Calculated properties

According to strained cells' stresses (r²SCAN), Cu2InGaSeS3 (space group P1) has a P-wave modulus (AMSET input) of 119 GPa. According to strained cells' stresses (r²SCAN+rVV10), Se1 Te1 W1 (space group P-3m1, trigonal) has a P-wave modulus (AMSET input) of 74 GPa. According to strained cells' stresses (r²SCAN+rVV10), ilmenite-type TiSnO$_{3}$ has a P-wave modulus (AMSET input) of 84 GPa. According to strained cells' stresses (r²SCAN+rVV10), In5 S7 Tl1 (space group P2$_{1}$/m, monoclinic) (temperature: 900, bands: hse06, carriers: holes, doping: 19) has a P-wave modulus (AMSET input) of 82 GPa. At the strained cells' stresses (r²SCAN+U) level, Cu1 Li1 O6 V2 (space group R3, rhombohedral) (temperature: 300, bands: hse06, carriers: electrons, doping: 19) shows a P-wave modulus (AMSET input) of 187 GPa. According to strained cells' stresses (r²SCAN), Li2 S3 Sn1 (space group C2/c, monoclinic) has a P-wave modulus (AMSET input) of 90 GPa. According to strained cells' stresses (r²SCAN+rVV10), Ba1 Pb3 Te4 (space group R-3m, rhombohedral) (temperature: 600, bands: hse06, carriers: holes, doping: 19) has a P-wave modulus (AMSET input) of 73 GPa. According to r2SCAN, ZrTe2O8 (space group C2/c) (temperature: 300, carriers: electrons, doping: 19) has a P-wave modulus (AMSET input) of 273 GPa. At the strained cells' stresses (r²SCAN+rVV10) level, Li3As (space group P63/mmc) shows a P-wave modulus (AMSET input) of 82 GPa. At the strained cells' stresses (r²SCAN) level, Cu2 S2 Se2 Si1 Zn1 (space group C2, monoclinic) shows a P-wave modulus (AMSET input) of 126 GPa. According to strained cells' stresses (r²SCAN+rVV10), lithium aluminum ditelluride (space group I-42d, tetragonal) has a P-wave modulus (AMSET input) of 51 GPa. According to strained cells' stresses (r²SCAN+rVV10), ordered AgInSe$_{0.5}$S$_{1.5}$ (space group C2, monoclinic) has a P-wave modulus (AMSET input) of 75 GPa.